At the rev-vdW-DF2 level, Al(EtCp) adsorbed on Al/Co-terminated CoAl(110) shows a ZPE change on adsorption of 0.04 eV, a net QTAIM charge on the adsorbate of 0.78 e, a Δφ on adsorption at 0.91 nm² per adsorbate of -0.88 eV and an upper end of the adsorbate's harmonic vibrational spectrum of 3152 1/cm.
According to rev-vdW-DF2, AlH$_{2}$F* on γ-TiAl(110) with Al termination (remark: a bond is so stretched that an adsorbate may be little more than its pieces) has a ZPE change on adsorption of 0.07 eV, a net QTAIM charge on the adsorbate of -1.32 e, a Δφ on adsorption at 1.37 nm² per adsorbate of 0.38 eV and an upper end of the adsorbate's harmonic vibrational spectrum of 1337 1/cm.
According to rev-vdW-DF2, the BH$_{2}$F/Mo(111) adsorption system has a ZPE change on adsorption of 0 eV, a net QTAIM charge on the adsorbate of -0.91 e, a Δφ on adsorption at 1.2 nm² per adsorbate of 0.11 eV and an upper end of the adsorbate's harmonic vibrational spectrum of 1778 1/cm.
At the rev-vdW-DF2 level, C$_{2}$H$_{2}$ on Si-terminated HfSi(210) (b < c < a setting) shows a ZPE change on adsorption of 0.08 eV, a net QTAIM charge on the adsorbate of -1.87 e, a Δφ on adsorption at 1.07 nm² per adsorbate of -0.30 eV and an upper end of the adsorbate's harmonic vibrational spectrum of 3007 1/cm.
At the rev-vdW-DF2 level, Ti(N(CH$_{3}$)$_{2}$)4 adsorbed on a (110)-oriented, aluminum-terminated Al$_{3}$Ti substrate shows a ZPE change on adsorption of 0.14 eV, a net QTAIM charge on the adsorbate of -0.86 e, a Δφ on adsorption at 1.87 nm² per adsorbate of -0.72 eV and an upper end of the adsorbate's harmonic vibrational spectrum of 3020 1/cm.
According to rev-vdW-DF2, the ZnF$_{2}$/Ru(0001) adsorption system has a ZPE change on adsorption of 0 eV, a net QTAIM charge on the adsorbate of -0.62 e, a Δφ on adsorption at 1.02 nm² per adsorbate of 0.00 eV and an upper end of the adsorbate's harmonic vibrational spectrum of 372 1/cm.
According to rev-vdW-DF2, surface-bound MoF$_{6}$ on (10$\bar{1}$1)-oriented hexagonal MoSi$_{2}$ with silicon termination (remark: the surface itself rearranges) has a ZPE change on adsorption of -0.04 eV, a net QTAIM charge on the adsorbate of -1.76 e, a Δφ on adsorption at 1.07 nm² per adsorbate of 0.56 eV and an upper end of the adsorbate's harmonic vibrational spectrum of 682 1/cm.
At the rev-vdW-DF2 level, CO adsorbed on (10$\bar{1}$1)-oriented ε-TaN terminated by nitrogen atoms shows a ZPE change on adsorption of 0.06 eV, a net QTAIM charge on the adsorbate of -1.41 e, a Δφ on adsorption at 1.12 nm² per adsorbate of 0.25 eV and an upper end of the adsorbate's harmonic vibrational spectrum of 1089 1/cm.
At the rev-vdW-DF2 level, CH$_{3}$N(CH$_{3}$)CH$_{2}$CH$_{2}$NCH$_{2}$ adsorbed on the Ni/Si-terminated NiSi(111) surface shows a ZPE change on adsorption of 0.09 eV, a net QTAIM charge on the adsorbate of -1.34 e, a Δφ on adsorption at 1.16 nm² per adsorbate of -1.47 eV and an upper end of the adsorbate's harmonic vibrational spectrum of 3039 1/cm.
At the rev-vdW-DF2 level, Ru(acac)3 adsorbed on Ru/Si-terminated CsCl-type RuSi(110) (acac: acetylacetonate) shows a ZPE change on adsorption of 0 eV, a net QTAIM charge on the adsorbate of -0.86 e, a Δφ on adsorption at 1.7 nm² per adsorbate of -1.38 eV and an upper end of the adsorbate's harmonic vibrational spectrum of 3110 1/cm.
According to rev-vdW-DF2, Co(CO)$_{3}$(NO)/CoSi$_{2}$(111) (Si-terminated) has a ZPE change on adsorption of 0.02 eV, a net QTAIM charge on the adsorbate of -0.05 e, a Δφ on adsorption at 1.12 nm² per adsorbate of -0.11 eV and an upper end of the adsorbate's harmonic vibrational spectrum of 2069 1/cm.
According to rev-vdW-DF2, adsorbed cyclo[CH(SiI$_{3}$)CHCHCHCH] on the Ni-terminated δ-Ni$_{2}$Si(100) surface (axes b < a < c) has a ZPE change on adsorption of -0.01 eV, a net QTAIM charge on the adsorbate of -0.25 e, a Δφ on adsorption at 1.05 nm² per adsorbate of -0.78 eV and an upper end of the adsorbate's harmonic vibrational spectrum of 3102 1/cm.
At the rev-vdW-DF2 level, TaBr$_{3}$/Al$_{3}$Ta(110) (Al-terminated) shows a ZPE change on adsorption of 0.02 eV, a net QTAIM charge on the adsorbate of -1.19 e, a Δφ on adsorption at 1.4 nm² per adsorbate of 0.52 eV and an upper end of the adsorbate's harmonic vibrational spectrum of 207 1/cm.
According to rev-vdW-DF2, Pt(CH$_{2}$CHCH$_{2}$)$_{2}$ adsorbed at the (011) face of PtSi with Si termination (axis convention b < a < c) has a ZPE change on adsorption of 0.03 eV, a net QTAIM charge on the adsorbate of -1.37 e, a Δφ on adsorption at 1.58 nm² per adsorbate of -0.77 eV and an upper end of the adsorbate's harmonic vibrational spectrum of 3107 1/cm.
At the rev-vdW-DF2 level, CH$_{3}$NCH$_{2}$ adsorbed on the silicon-terminated (021) face of the C49 polymorph of TiSi$_{2}$ (a axis shortest, b axis longest) shows a ZPE change on adsorption of 0.06 eV, a net QTAIM charge on the adsorbate of -1.28 e, a Δφ on adsorption at 1.36 nm² per adsorbate of -0.55 eV and an upper end of the adsorbate's harmonic vibrational spectrum of 3006 1/cm.
According to rev-vdW-DF2, Al(N(CH3)2)2F adsorbed on Al-terminated RuAl(100) has a ZPE change on adsorption of 0.05 eV, a net QTAIM charge on the adsorbate of -0.54 e, a Δφ on adsorption at 1.07 nm² per adsorbate of -0.61 eV and an upper end of the adsorbate's harmonic vibrational spectrum of 3026 1/cm.
At the rev-vdW-DF2 level, AlCp adsorbed on Al/Rh-terminated RhAl(110) shows a ZPE change on adsorption of 0.05 eV, a net QTAIM charge on the adsorbate of 1.00 e, a Δφ on adsorption at 1.01 nm² per adsorbate of -0.80 eV and an upper end of the adsorbate's harmonic vibrational spectrum of 3158 1/cm.
According to rev-vdW-DF2, the SiH$_{2}$(CH$_{3}$)$_{2}$/Cu(111) adsorption system has a ZPE change on adsorption of -0.04 eV, a net QTAIM charge on the adsorbate of 0.03 e, a Δφ on adsorption at 0.9 nm² per adsorbate of -0.83 eV and an upper end of the adsorbate's harmonic vibrational spectrum of 3012 1/cm.
At the rev-vdW-DF2 level, atomic Cl adsorbed on Al-terminated θ-CuAl2(001) shows a ZPE change on adsorption of 0.02 eV, a net QTAIM charge on the adsorbate of -0.84 e, a Δφ on adsorption at 1.46 nm² per adsorbate of 0.39 eV and an upper end of the adsorbate's harmonic vibrational spectrum of 281 1/cm.
At the rev-vdW-DF2 level, the WF$_{3}$/W(110) adsorption system shows a ZPE change on adsorption of 0.04 eV, a net QTAIM charge on the adsorbate of -0.79 e, a Δφ on adsorption at 1.14 nm² per adsorbate of 0.65 eV and an upper end of the adsorbate's harmonic vibrational spectrum of 599 1/cm.
According to rev-vdW-DF2, SiH$_{2}$Cl$_{2}$/TaSi$_{2}$(10$\bar{1}$2) (Si-terminated) (remark: some starts fell apart, so it may be short-lived) has a ZPE change on adsorption of -0.04 eV, a net QTAIM charge on the adsorbate of -0.70 e, a Δφ on adsorption at 1.53 nm² per adsorbate of 0.14 eV and an upper end of the adsorbate's harmonic vibrational spectrum of 1473 1/cm.
According to rev-vdW-DF2, HN(CH$_{3}$)$_{2}$/Mo$_{3}$Si(110) (Si-terminated) has a ZPE change on adsorption of 0.08 eV, a net QTAIM charge on the adsorbate of 0.05 e, a Δφ on adsorption at 1.35 nm² per adsorbate of -0.68 eV and an upper end of the adsorbate's harmonic vibrational spectrum of 3328 1/cm.
At the rev-vdW-DF2 level, AlF3 adsorbed on Rh(211) shows a ZPE change on adsorption of 0.01 eV, a net QTAIM charge on the adsorbate of -0.07 e, a Δφ on adsorption at 1.07 nm² per adsorbate of 0.48 eV and an upper end of the adsorbate's harmonic vibrational spectrum of 714 1/cm.
At the rev-vdW-DF2 level, the C$_{6}$H$_{6}$/Co(0001) adsorption system shows a ZPE change on adsorption of -0.08 eV, a net QTAIM charge on the adsorbate of -0.47 e, a Δφ on adsorption at 0.85 nm² per adsorbate of -1.16 eV and an upper end of the adsorbate's harmonic vibrational spectrum of 3056 1/cm.
According to rev-vdW-DF2, AlF3 adsorbed on Ir(111) has a ZPE change on adsorption of 0.02 eV, a net QTAIM charge on the adsorbate of 0.00 e, a Δφ on adsorption at 1.03 nm² per adsorbate of 0.69 eV and an upper end of the adsorbate's harmonic vibrational spectrum of 835 1/cm.
At the rev-vdW-DF2 level, SiH$_{2}$Cl$_{2}$ on Si-terminated RhSi(011) in the MnP structure, indexed with b < a < c (remark: some starts fell apart, so it may be short-lived) shows a ZPE change on adsorption of -0.01 eV, a net QTAIM charge on the adsorbate of -0.02 e, a Δφ on adsorption at 1.58 nm² per adsorbate of -0.13 eV and an upper end of the adsorbate's harmonic vibrational spectrum of 2194 1/cm.
At the rev-vdW-DF2 level, SiCl$_{2}$ adsorbed at the (011) face of IrSi with Si termination (axis convention b < a < c) (remark: some starts fell apart, so it may be short-lived) shows a ZPE change on adsorption of 0.05 eV, a net QTAIM charge on the adsorbate of 0.57 e, a Δφ on adsorption at 1.57 nm² per adsorbate of 0.15 eV and an upper end of the adsorbate's harmonic vibrational spectrum of 532 1/cm.
According to rev-vdW-DF2, CH3F adsorbed on Co/Si-terminated CoSi(100) has a ZPE change on adsorption of 0.03 eV, a net QTAIM charge on the adsorbate of -0.02 e, a Δφ on adsorption at 1.17 nm² per adsorbate of -0.50 eV and an upper end of the adsorbate's harmonic vibrational spectrum of 3063 1/cm.
At the rev-vdW-DF2 level, AlF adsorbed on the Al/Ni-terminated NiAl(110) surface shows a ZPE change on adsorption of 0.05 eV, a net QTAIM charge on the adsorbate of 0.69 e, a Δφ on adsorption at 0.94 nm² per adsorbate of 0.41 eV and an upper end of the adsorbate's harmonic vibrational spectrum of 827 1/cm.